Ag2CdGeTe3S in P1 was studied in revPBE0 (remark: doubtful: it includes the strain energy of another functional's geometry), where its ΔE_mix vs. I4̄ Ag₂CdGeTe₄ and I4̄ Ag₂CdGeS₄ equals 17.55 meV per atom.

CoNbSi in F4̄3m, #216 was studied in DFT (r2SCAN), where its hole effective mass (harmonic mean over directions) equals 0.552 m_0, its Hill shear modulus equals 118.0 GPa, its polycrystalline Young's modulus (Hill) equals 297.3 GPa, its C11 equals 366.4 GPa, its C12 equals 127.1 GPa and its C44 equals 116.8 GPa.

Bi_{Mg} in MgTe in R3̄m, #166 (on 1 of 14 sublattice sites) was studied in DFT (LDA) (remark: doubtful: it includes the strain energy of another functional's geometry), where its substitutional energy equals 2.63 eV.

The (100) face of Cl₂I₂MgRb₂ in I4/mmm, #139 (film thickness 12.7 Å) was studied in DFT (PBEsol), where its surface energy per unit area equals 0.20 J/m^2.